Q: What does TM give for AlW$_2$ (I4/mcm)?
A: The energy of formation is 0.2 eV/atom.

Q: What does r2SCAN give for cubic BaF2 (Fm-3m) (started as C2/m)?
A: The energy of formation is -4.2 eV/atom.
Experimentally, it has a formation enthalpy of -1207.1 kJ/mol (298 K).

Q: What does N12 give for AuNa$_2$KO$_2$ (Pnnm)?
A: The energy of formation is -1.0 eV/atom.

Q: What does TM give for NaHSe (I4mm) (remark: doubtful: it includes the strain energy of another functional's geometry)?
A: The energy of formation is -0.6 eV/atom.
When NaHSe (II, R-3m) is measured, the formation enthalpy is -27.8 kcal/mol.

Q: What does HSE06 give for Nb$_2$Hf$_2$C$_3$N (Pmmm)?
A: The energy of formation is -1.0 eV/atom.

Q: What does r2SCAN give for Ti$_3$TaSi$_8$ (C222)?
A: The energy of formation is -0.5 eV/atom.

Task: estimate the HSE06 result for cubic K$_2$CsSb (remark: doubtful: it includes the strain energy of another functional's geometry).
Answer: energy of formation -0.5 eV/atom

Task: estimate the r2SCAN+SOC result for Al$_2$GaBSb$_4$ (Pm).
Answer: energy of formation 0.0 eV/atom

Q: What does r2SCAN+rVV10 give for Bi$_3$ScSe$_6$ (R3m) (remark: doubtful: it includes the strain energy of another functional's geometry)?
A: The energy of formation is -0.8 eV/atom.

Q: What does AM05 give for In$_2$Sc$_4$N (I4/mmm) (remark: doubtful: it includes the strain energy of another functional's geometry)?
A: The energy of formation is -0.9 eV/atom.

Q: What does HSE06 give for Pt$_3$Ir$_3$Nb$_2$ (Fmmm)?
A: The energy of formation is -0.7 eV/atom.

Q: What does HSE06 give for SrGa2P2 (R-3m)?
A: The energy of formation is -0.8 eV/atom.

Task: estimate the PET-MAD-S 1.6 (machine-learned potential) result for InLa$_7$ (Fm-3m).
Answer: energy of formation -0.2 eV/atom

Task: estimate the PBEsol result for Ga$_3$In$_2$Sb$_5$ (Imm2).
Answer: energy of formation -0.1 eV/atom

Q: What does rVV10 give for HgCu$_2$GeS$_3$Te (Cm) (remark: doubtful: it includes the strain energy of another functional's geometry)?
A: The energy of formation is -0.3 eV/atom.

Task: estimate the BEEF-vdW result for PbSnSeTe (P6$_3$mc).
Answer: energy of formation -0.3 eV/atom

Q: What does r2SCAN give for GaNiPt (P6$_3$/mmc)?
A: The energy of formation is -0.5 eV/atom.

Task: estimate the r2SCAN+rVV10 result for HfZnIn2 (P4/mmm) (remark: doubtful: it includes the strain energy of another functional's geometry).
Answer: energy of formation -0.2 eV/atom

Task: estimate the r2SCAN result for Al$_2$AgAsSe$_2$ (I-4m2).
Answer: energy of formation -0.7 eV/atom

Q: What does MACE-MPA-0 (machine-learned potential) give for Ba2Sr2As2O (I4/mmm)?
A: The energy of formation is -1.7 eV/atom.

Q: What does r2SCAN+SOC give for Rh$_5$Ti (Cmmm)?
A: The energy of formation is -0.4 eV/atom.

Task: estimate the HSE06 result for Mg$_3$Sc$_2$La (P4/mmm).
Answer: energy of formation -0.1 eV/atom

Q: What does AM05 give for Sc4NO3 (Pm-3m)?
A: The energy of formation is -2.9 eV/atom.

Q: What does optB88-vdW give for CuCdAlS3 (Cm)?
A: The energy of formation is -0.9 eV/atom.